DFT results

At the rev-vdW-DF2 level, the surface step CH3OH* + Br* → CH3O* + HBr* on the (110) face of tungsten (remark: this method missed its lab check) shows an activation energy relative to the separately adsorbed reactants of 1.30 eV.
At the rev-vdW-DF2 level, the reaction MoF6* + SiCl3* → MoF5* + SiCl3F* on Si-terminated Mo5Si3(110) (remark: this method missed its lab check; further bonds break past the saddle) shows an activation energy relative to the separately adsorbed reactants of 1.60 eV.
According to RPBE//rev-vdW-DF2, the step Rh(CH2CHCH2)3* + O* → Rh(CH2CHCH2)2(CH2CHCH)* + OH* on Rh(111) with a preadsorbed O coverage of 10.2 nm⁻² (supercell area of 1.57 nm²) (remark: an adsorbed state may be short-lived) has an activation energy relative to the separately adsorbed reactants of 1.98 eV.
At the rev-vdW-DF2 level, the reaction Ni(dmap)2* + H* → Ni(dmap)* + Hdmap* on Ni/Si-terminated NiSi(111) (Hdmap: 1-dimethylamino-2-propanol, dmap: 1-dimethylamino-2-propoxide) (remark: this method missed its lab check; the saddle is only one stage's, and another may be higher; the barrier may be far too high, as the path may not begin at the reactant's lowest pose; DFT didn't follow the whole path) shows an activation energy relative to the separately adsorbed reactants of 3.20 eV.